Computed values

compound, symmetry, system, theory, remark, "binding energy to the dislocation (positive if they attract, charge +1) [eV]"
Si, Fd-3m, "As on Si's site at the Frank partial of interstitial type, Burgers vector 1/3⟨111⟩, line along ⟨110⟩, fault plane (111), core structure: 5/7 ring, with every atom fourfold, one defect per 15.4 Å of line", DFT (r2SCAN), this method missed its lab check, 0.32